Within RPBE + harmonic transition-state theory on rescaled r2SCAN geometries and vibrations, diffusion of interstitial F in orthorhombic ZrSi2 in #63 (∥ [100] (fastest axis), P_F2 = 1 bar, hypothetical dilute solid solution with no compound formed) (remark: not checked against measurements) is found to have a log₁₀ of the permeability Φ (atoms m⁻¹ s⁻¹) at 400 °C of 16.6 and a log₁₀ of the permeability Φ (atoms m⁻¹ s⁻¹) at 800 °C of 17.3.
Within HSE06 on r2SCAN geometries, an O atom (bonded to 1 In, 1 Ga and 2 Zn; to 1 In, 1 Ga and 1 Zn without the defect; 3.69 Å from the defect) at interstitial H (charge +1; as a hydroxyl; nearest metals Ga at 2.4 Å, Ga at 2.6 Å, In at 2.8 Å, In at 3.1 Å and Zn at 3.3 Å) in low-density amorphous InGaZnO4 (5.24 g/cm³) (remark: such values missed their lab check; a learned potential made the glass; includes a lasting rearrangement of the glass) is found to have a ¹⁷O C_Q of 3.46 MHz.
An O atom (neighbours Ga at 1.82 Å (which has 4 O), Zn at 2.01 Å (4 O), In at 2.28 Å (5 O), In at 2.46 Å (6 O); 3.28 Å from the defect) at an O vacancy (charge +2; the missing O was bonded to 3 In; nearest metals In at 2.3 Å, In at 2.4 Å, In at 2.5 Å, Zn at 3.2 Å and In at 3.4 Å) in non-crystalline In–Ga–Zn oxide with [In]:[Ga]:[Zn] = 2:1:2 (broadening of 1 eV, energy axis shifted so the ZnO peak matches experiment) was studied in r2SCAN with a full core hole (remark: not checked against measurements; a learned potential made the glass; includes a lasting rearrangement of the glass), where its O K-edge σ_abs at peak 1 of 2 equals 1.14 Mb and its maximum cross-section σ_max of O K-edge absorption peak 2 of 2 equals 0.71 Mb.
Within r2SCAN+rVV10 on rescaled r2SCAN geometries, Cl bound to the N vacancy in tetragonal Ti2CN in #141 (Cl, neighbours 6×Ti, 8×C, 4×N, cost of the vacancy included, Cl extracted from HCl liberating H2, removed N returned to the pure element) (remark: not checked against measurements) is found to have a heat of solution without zero-point correction of 4.40 eV and a heat of solution with the ZPE correction calculated in r2SCAN of 4.42 eV.
The reaction Al-O + H2 → Al-H + H-O of one molecule with one Al-O bond in amorphous phase of Al2SiO5 (for a single typical 1.87 Å bond, target Al 5-fold coordinated by O, leaving O 4-fold by Al at 84°, 123° and 138° to the bond) was studied in r2SCAN+rVV10 (remark: a learned potential made the glass), where its zero-point vibrational energy correction for the pre-reactive complex with respect to the separated molecule and glass equals 0.17 eV and its transition-state ΔZPE with respect to the free molecule and the bare glass equals 0.23 eV.
the reaction HI* → H* + I* on Ru(0001) precovered with 2.5 acac per nm² (1.59 nm² cell, acac: acetylacetonate) was studied in harmonic transition-state theory on rev-vdW-DF2 (remark: this method missed its lab check on clean surfaces' barriers; the layer rearranges into a higher form than its reference, and a lower one may exist; a lower path, on which other bonds change too, may exist; any barrier to entering the layer is left out; the saddle is mainly another motion than the bond's breaking), where its log10 of the reactive sticking probability at 300 °C, assuming no blocking by the layer equals -2.1.
An O atom (bonded to 3 Ga and 1 Zn; to 2 Ga and 1 Zn without the defect; 2.44 Å from the defect) at interstitial H (charge -1; as H on metal; nearest metals Ga at 1.6 Å, Ga at 2.0 Å, Ga at 2.5 Å, Ga at 3.1 Å and Zn at 3.4 Å) in a-Ga-Zn-O (cation ratio Ga:Zn = 2:1) was studied in LAK on r2SCAN geometries (remark: such values missed their lab check; a learned potential made the glass; usually not the lowest form at this charge), where its ¹⁷O C_Q equals 2.50 MHz.
Within r2SCAN+rVV10, the reaction Si-C + H2 → Si-H + H-C of one molecule with one Si-C bond in a-SiCN:H with 21 at.% H (modeled as Si46N32C26H28) (at one 1.9 Å bond picked for a low product, with the attacked Si bonded to 2 N and 2 C, and the leaving C to 3 Si at angles of 110° and 117° to the bond, before the molecule comes) (remark: the glass is a bond-switching model) is found to have an atoms-in-molecules (AIM) charge on the Si undergoing attack of 2.88 e and a leaving C Bader charge of -2.46 e.
Within ωB97M-V/SMD//B3LYP-D4, Si–Si oxidation by HO2⁻(aq) in silicon modeled as the Si(SiH3)(OH)2-SiH3 cluster (multi-step oxidation in 1 M etchant, no added explicit water molecules) (remark: this method missed its lab check; with so few waters the barrier may be far off) is found to have a contribution of the gas-phase electronic energy to Δ‡G at T = 25 °C of 7.0 kJ/mol, an implicit solvation contribution to the free energy barrier at 25 °C of 11.4 kJ/mol, a ΔZPE term of the free-energy barrier ΔG‡ at 25 °C of 1.5 kJ/mol, a thermal enthalpy term in the activation free energy at 25 °C of -2.9 kJ/mol and a −TΔS‡ at 25 °C of 7.9 kJ/mol.
XeF2 on bare h-La2O3(0001) (adsorbed without dissociation, 0.83/nm²) was studied in r2SCAN+rVV10 (remark: at best metastable, as a reacted form is lower in r2SCAN+rVV10), where its d_min(F_ads-La_surf) equals 2.63 Å and its maximum adsorption-induced Xe–F bond length change equals 0.046 Å.
the reactant complex of the gas-phase protolysis Rh(hfac)(CO)2 + (CH3)2NNH2 → Rh(CH3N(CH3)NH)(CO)2 + Hhfac (singlet; Hhfac: hexafluoroacetylacetone (enol), hfac: hexafluoroacetylacetonate) was studied in r2SCAN-D4//ωB97X-D3(BJ) (remark: not checked against measurements), where its ΔH(298 K) relative to separated reactants equals -35.6 kJ/mol.
Within PBEsol on HSE06 geometries, a N antisite on the B site adjacent to a N antisite on the B site in hexagonal BN (at the measured lattice, charge -1, spin 1/2, about C1 symmetry, nucleus: B with 3 N at 1.45 to 1.48 Å, 2.49 Å from the atom with the most spin) (remark: a lower, rearranged state exists) is found to have an isotropic ¹¹B hyperfine coupling constant of 10.4 MHz, a ¹¹B anisotropic hyperfine constant b (A∥ = a + 2b) of 3.20 MHz, a ¹¹B quadrupolar coupling constant C_Q of 2.99 MHz and a Voronoi spin population of the atom of 0.048 electrons.
Within HSE06 on r2SCAN geometries, an O atom (bonded to 1 Ga and 2 Zn; 1.74 Å from the defect) at interstitial H (charge -1; as a hydroxyl; nearest metals Zn at 2.5 Å, Zn at 2.6 Å, Ga at 2.6 Å, Zn at 2.7 Å and Zn at 3.0 Å) in non-crystalline In–Ga–Zn oxide with [In]:[Ga]:[Zn] = 5:1:6 (remark: such values missed their lab check; a learned potential made the glass; it may ionize in a larger cell; metals trap two of the electrons, and in HSE06 such forms are almost never as stable as charge +1; includes a lasting rearrangement of the glass) is found to have a ¹⁷O C_Q of 4.38 MHz.
Al-site Mg adjacent to Al-site Zr in alpha-Al2O3 in #167 (charge state 0) was studied in r²SCAN, where its Bader charge of one Al atom 4.5 Å from the defect center equals 2.51 e.
Within HSE, Rh on Al's site in GaAl3P4 in P-43m (an ordered alloy, with the pure elements as reservoirs) (remark: a hybrid suits this metal reservoir poorly; not checked against measurements) is found to have a defect formation enthalpy with the Fermi energy at midgap of 2.23 eV, a favored charge state for the Fermi level at the gap center of 0.00 e, a formation energy in the +2 charge state with the Fermi level at the valence band maximum of 1.26 eV, a formation energy in the +1 charge state with the Fermi level at the valence band maximum of 1.43 eV, a formation energy in the 0 charge state with the Fermi level at the valence band maximum of 2.23 eV and a formation energy in the -1 charge state with the Fermi level at the valence band maximum of 3.46 eV.
A surface Ta atom (bonded to 2 H and 10 Ta, and to Si of the adsorbate; 0.1 Å above the adsorbate-free surface's top heavy atom; one of 2 alike) beside reacted trisilylamine (split into H3NSi3 (on Ta) and 6 × H (on Ta)) on pristine tantalum (110) substrate (at a coverage of 0.81/nm²) was studied in RPBE ΔSCF on r2SCAN+rVV10 geometries (remark: its lab check passed, but had no case like this; other products may be lower), where its Ta 4f7/2 core-level binding energy relative to E_F (calibrated against one experimental peak) equals 21.92 eV and its ΔE_B(Ta 4f7/2) relative to the substrate line equals 0.35 eV.
Within r2SCAN with HSE06 band edges, interstitial Ar in monoclinic ordered Ga0.125Al0.875N in #8 (ordered alloy) (remark: the carriers may be the host's own; a lower state may be missing; the guest may have taken a host atom's site; an unsure finite-size correction; a charge may not be stable; the host's gap may be too narrow) is found to have a (2+/3+) level relative to the valence band maximum of 0.91 eV and a (2+/3+) level's depth below the conduction band minimum of 4.32 eV.
the reaction SiF3-OHf(OH)3 + H2O (aqueous Si–O cleavage, Hf silicate cluster model) (+3 explicit H2O, pure H2O, associative) was studied in ωB97M-V/SMD//B3LYP-D4 (remark: this method missed its lab check; includes the metal's uptake of water; the metal may hold too few waters; forms with a further bridge, which can be much lower, were left out), where its third-intermediate (adduct) electronic energy relative to the reactants at infinite separation equals -106.2 kJ/mol, its electronic energy of the 4th TS (H is transferred) minus the sum of the electronic energies of the isolated reactants equals -96.6 kJ/mol, its E(adduct INT4) − E(separated reactants) equals -98.0 kJ/mol, its electronic energy ΔE of transition state 5 (Si–O scission) with respect to the free reactants equals -80.6 kJ/mol and its electronic energy ΔE of the product complex referenced to the free reactants equals -117.1 kJ/mol.
solid Zn(C17H32N3)2 (C17H32N3 has SMILES CCN(CC)C(=NC1CCCCC1)[N-]C1CCCCC1) (molecular crystal, space group P21/c, 4 formula units per primitive cell) was studied in rev-vdW-DF2 (remark: this method missed its lab check on differences between like compounds; this functional's sublimation energies depend on the pseudopotentials), where its static-lattice sublimation energy equals 201.2 kJ/mol, its sublimation enthalpy at 298 K, estimated as the static lattice energy magnitude minus 2RT equals 196.2 kJ/mol, its ΔE (crystal → unrelaxed gas-phase molecules) equals 206.5 kJ/mol and its energy of the gas-phase optimised molecule relative to the isolated molecule in its crystal conformation equals -5.4 kJ/mol.
the reaction Cu(cod)* → Cu* + cod* on Al/Cu-terminated θ-CuAl2(101) (cod: 1,5-cyclooctadiene) was studied in RPBE//rev-vdW-DF2 (remark: the saddle has no imaginary mode on a rigid slab; an earlier saddle may be higher; the top lies below the separated reactants or products), where its intrinsic activation energy of the surface step, from the adsorbed reactant equals -0.02 eV.
hexagonal MoSi2 in #180 (C40-type, sheared along [1-100] on the (11-21) plane, remaining stresses relaxed to zero) was studied in r²SCAN (remark: treated as a metal, though r2SCAN gives it a small gap), where its length of the most stretched Mo–Si bond at 17.5% shear strain equals 2.976 Å, its length of the most stretched Mo–Si bond at 21% shear strain equals 3.104 Å, its length of the most stretched Mo–Si bond at 22.8% shear strain equals 3.180 Å and its length of the most stretched Mo–Si bond at 24.5% shear strain equals 3.268 Å.
An In atom (bonded to 5 O; 3.37 Å from the defect) at interstitial H (charge -1; as H on metal; nearest metals Ga at 1.7 Å, In at 1.9 Å, Ga at 3.0 Å, In at 3.2 Å and In at 3.4 Å) in amorphous In-Ga oxide (In:Ga = 2:1) was studied in r²SCAN (remark: not checked against measurements; a learned potential made the glass; the structure isn't a minimum in HSE06; usually not the lowest form at this charge; without the cell's charged background, about 0.2 eV higher per unit of positive charge; with the core hole its sign may differ), where its initial-state In 1s core-level binding energy shift relative to the In average in the defect-free film equals -0.52 eV and its initial-state chemical shift of the In 1s XPS binding energy from the same atom's defect-free value equals -0.26 eV.
the reaction Ti(CH3)2Cp2* → Ti(CH3)2(Cp)* + (Cp)* on N/Ti-terminated TiN(100) was studied in rev-vdW-DF2 (remark: this method puts whole depositions too far uphill), where its energy change of the surface reaction, each species adsorbed on its own equals -1.15 eV.
Within BEEF-vdW on rev-vdW-DF2 geometries, an ordered monolayer of the thiol C8H18S (R-SH → RS* + ½ H2, R = octyl) on bare RuAl(110) (3.99 molecules per nm², 1 per cell) (remark: not checked against measurements; r2SCAN+rVV10's magnetism here may be an artefact) is found to have an energy of reaction per attached molecule starting from the unfunctionalised substrate and the gas (negative if downhill) of -2.29 eV and a work function Φ of the uncoated substrate of 4.91 eV.